First-principles data

formula; symmetry; system; theory; result; experiment
TaFe4P2; P42/mnm; -; DFT-r2SCAN; net magnetization 1.22 μB/atom; -
CsAu; I41/acd; -; DFT-r2SCAN; net magnetization 0.00 μB/atom; -
AlBF4S; C2; spin-unpolarized; r²SCAN+rVV10; "density ρ 2.73 g/cc; cohesive energy 5.21 eV atom⁻¹"; -
FeMoO4 (iron(II) molybdate); Pnc2; -; r²SCAN+U; atomic volume 10.7 Å^3/atom; -
MoO3 (molybdenum(VI) oxide); I23; -; r²SCAN+U; computed band gap 1.99 eV; MoO3 (Pnma): optical gap 3.05 eV (direct edge, optical spectra)
BaV2OTe2; P4/mmm; -; DFT-HSE06; average altermagnetic splitting ⟨ΔE⟩ from HSE06 0.365 eV; -
LaSn3Si3; R-3; -; DFT-r2SCAN; atomic volume 24.4 Å^3/atom; -
Ag2MnSSe3; Pc; -; r²SCAN+rVV10; net magnetization 0.00 μB/atom; -
GeNi5Ti; I4mm; -; DFT-r2SCAN; atomic volume 11.4 Å^3/atom; -
BaCO3 (barium carbonate); Cmcm; (0 0 1) surface plane; DFT-r2SCAN; ionization potential (IP) 5.04 eV; -
Ni2Pd5Sb; I4/mmm; -; DFT-r2SCAN; "density ρ 10.99 g/cc; E_hull (compound itself excluded from the hull) 71 meV atom⁻¹; cohesive energy 4.21 eV atom⁻¹; electronic DOS g(E_F) 0.80 per eV per atom"; -
hexagonal FeInO3; P63/mmc; -; LDA+U; spin-spiral rotation angle per unit length (generalized Bloch theorem) 718 ° per nm; -